Simulation summary

At the r²SCAN+rVV10 level, the Au(111)/Sr-terminated SrHfO<sub>3</sub>(101) interface (remark: this method failed a lab check: a work of adhesion's change between two substrates) shows a work of separation of 0.840 J m-2, a work of adhesion W<sub>ad</sub> (at most 2γ_metal) of 0.842 J m-2 and a θ<sub>c</sub> of 108 degrees.